formula; space group; system; theory; remark; defect formation energy [eV]
WNbTa4P6; Imm2, No. 44; neutral phosphorus vacancy (VP) (next to 2 Nb, 3 Ta and 1 W), vs. pure elements, 36 atoms/cell; r2SCAN meta-GGA; -; 4.46
Rh4LaGe2; P4_2/mnm, No. 136; neutral lanthanum vacancy (VLa), vs. pure elements, 28 atoms/cell; HSE06 hybrid DFT; doubtful: it includes the strain energy of another functional's geometry; 3.99
Ti2Si3; P6_3/mmc, No. 194; neutral silicon vacancy (VSi) (7-fold site), 40-atom supercell, Si-rich conditions; HSE06 hybrid DFT; doubtful: it includes the strain energy of another functional's geometry; 2.27
TiZrSr2O6; C2/m, No. 12; neutral oxygen vacancy (VO) (4-fold site), vs. pure elements, 30 atoms/cell; SevenNet-l3i5+D3(BJ) (machine-learned potential); -; 6.12